DFT results

| Formula | Symmetry | Case | Functional | Remark | Result |
|---|---|---|---|---|---|
| AlGaSb₂ | P4̄m2 | nickel substituting for aluminum, ordered phase of the alloy | r2SCAN+rVV10 | - | N_unpaired (q = 0) 3; N_unpaired (q = -1) 2; N_unpaired (q = -2) 1; local magnetic moment on the Ni atom in charge state 0, within its PAW sphere 1.07 μ_B; local magnetic moment on the Ni atom in charge state -1, within its PAW sphere 0.95 μ_B; local magnetic moment on the Ni atom in charge state -2, within its PAW sphere 0.59 μ_B |
| Al₃As₄In | P4̄3m | chromium substituting for aluminum, ordered phase of the alloy | DFT (r2SCAN) | - | N_unpaired (q = +1) 2; N_unpaired (q = 0) 3; N_unpaired (q = -1) 4; N_unpaired (q = -2) 5; local magnetic moment on the Cr atom in charge state +1, within its PAW sphere 2.62 μ_B; local magnetic moment on the Cr atom in charge state 0, within its PAW sphere 3.00 μ_B |
| CaF₂ | Fm3̄m | carbon substituting for fluorine | DFT (r2SCAN) | the spin is unsure | N_unpaired (q = -3) 0.0 |
| AlGa₃P₄ | P4̄3m | zirconium substituting for gallium, ordered phase of the alloy | DFT (r2SCAN) | the spin is unsure | N_unpaired (q = +1) 0.0; N_unpaired (q = 0) 1; N_unpaired (q = -1) 2; local magnetic moment on the Zr atom in charge state 0, within its PAW sphere 0.51 μ_B; local magnetic moment on the Zr atom in charge state -1, within its PAW sphere 0.86 μ_B |
| stibnite Sb2S3 | Pnma | Ag on Sb's site, on the 4c site with 6 S neighbours at a mean 2.84 Å | r2SCAN+rVV10 | a lower state may be missing; the spin is unsure | N_unpaired (q = +2) 0.0; N_unpaired (q = 0) 0.0; N_unpaired (q = -2) 0.0; N_unpaired (q = -4) 0.0 |
| rhombohedral FOY | R3̄m | carbon substituting for yttrium | DFT (r2SCAN) | the spin is unsure | N_unpaired (q = -4) 1; N_unpaired (q = -5) 0.0 |
| InAl3P4 | P-43m | Cr on Al's site, an ordered alloy | DFT (r2SCAN) | - | N_unpaired (q = +1) 2; N_unpaired (q = 0) 3; N_unpaired (q = -1) 4; N_unpaired (q = -2) 5; local magnetic moment on the Cr atom in charge state +1, within its PAW sphere 2.30 μ_B; local magnetic moment on the Cr atom in charge state 0, within its PAW sphere 2.82 μ_B |
| MgZnSe2 | P-4m2 | N on Se's site, an ordered alloy | r2SCAN+rVV10 | - | N_unpaired (q = 0) 1; N_unpaired (q = -1) 0.0 |
| antimonselite (Sb₂Se₃) | - | palladium substituting for antimony, 4c Wyckoff site, 5 Se neighbors, mean distance 2.84 Å | r2SCAN+rVV10 | the spin is unsure | N_unpaired (q = +1) 0.0; N_unpaired (q = 0) 1; N_unpaired (q = -1) 0.0; N_unpaired (q = -3) 0.0; local magnetic moment on the Pd atom in charge state 0, within its PAW sphere 0.32 μ_B |